Computed values

| compound | symmetry | case | functional | remark | result |
|---|---|---|---|---|---|
| SrSeS | Cmcm | - | r2SCAN+D3(BJ) | - | heat of formation -1.6 eV per atom |
| Bi3SbS4Br4 | P1 | +2.4% biaxial strain in the (100) plane | HSE06+D3(BJ) | - | minimum optical phonon frequency ω_min at the Γ point (imaginary modes negative) 34.05 cm⁻¹ |
| half-Heusler NbIrSn | - | +0.8% isotropic strain within the (001) plane | r2SCAN | - | elastic strain energy 2.129 meV per atom; average in-plane stress (tensile positive) 2.277 GPa |
| RbCO3 | R-3c | -1.2% isotropic strain within the (11-20) plane | OFR2 | doubtful: the average over energy may be far from the value at the Fermi level itself, and can even change the other way | electronic DOS in a window of about ±0.2 eV centered on the Fermi energy 1.102 states/eV per atom |
| CsNa4Cl5 | Immm | - | PBEsol | doubtful | directionally averaged hole effective mass (harmonic mean) 0.985 m_0 |
| LiCdInSe3 | Cm | +2.4% (001) biaxial strain, out-of-plane dimension fixed | HSE06 | - | theoretical bandgap energy 1.9 eV |
| In2Al3As3Bi2 | Imm2 | - | PET-OMat-S (machine-learned potential) | - | compression modulus 47 GPa |
| CoSnCl5F | P1 | at a pressure of 2 GPa | r2SCAN+rVV10 | - | maximum local spin moment 2.590 μ_B |